A C atom (in C9H9O3Ru; bonded to 2 H, C and Ru) of the adsorbed product of the step Ru(dmbd)(CO)3 → C9H9O3Ru* + H* (Ru(dmbd)(CO)3 dissociates at a C-H bond of one of the diene's methyls; dmbd = 2,3-dimethylbutadiene) on pristine Ru(0001) (coverage = 0.99/nm2) was studied in RPBE ΔSCF on r²SCAN+rVV10 geometries (remark: not checked against measurements; the product may have lower forms), where its core-level C 1s binding-energy shift (relative to C bonded to 2 H, C and Ru in gaseous Ru(dmbd)(CO)3, after adding the adsorbate-free surface's work function) equals -0.64 eV.
Within HSE06 ΔSCF on r²SCAN+rVV10 geometries, a C atom (in C3H7Cl2Si; bonded to 2 H and 2 C) of reacted Si(nPr)Cl3 (split into C3H7Cl2Si (on O) and Cl (on Si)) on dried amorphous SiO2, with strained, exposed Si and 1.4 free OH per nm² (coverage 0.69 per nm²) (remark: not checked against measurements; one small patch, and a learned potential made the glass; the surface is metastable, as it has a lower form; other products may be lower) is found to have a core-level C 1s binding-energy shift (relative to C bonded to 2 H and 2 C in gaseous Si(nPr)Cl3) of -0.37 eV.
Within HSE06 ΔSCF on r²SCAN+rVV10 geometries, a C atom (in C6H17HfN2O; bonded to 3 H and C; one of 2 alike) of the adsorbed product of the step O-Hf(NEtMe)3* + H2O → O-Hf(NEtMe)2(OH)* + HNEtMe (earlier: Hf(NEtMe)4 binds at O-H and loses NEtMe as HNEtMe) on α-Al2O3 (0001) (hydroxylated, bridging OH: 15.3 nm⁻²) (coverage = 0.73/nm2) (remark: not checked against measurements; the product may have lower forms) is found to have a C 1s XPS chemical shift with respect to C bonded to 3 H and one C in gaseous tetrakis(ethylmethylamido)hafnium of -1.35 eV.
Within HSE06 ΔSCF on r²SCAN+rVV10 geometries, a C atom (bonded to 3 H and C; one of 4 alike) of intact adsorbed Hf(NEtMe)4 on bare (-111) surface of monoclinic HfO2 (coverage = 0.76/nm2) (remark: not checked against measurements) is found to have a C 1s XPS chemical shift with respect to C bonded to 3 H and one C in gaseous tetrakis(ethylmethylamido)hafnium of -0.22 eV.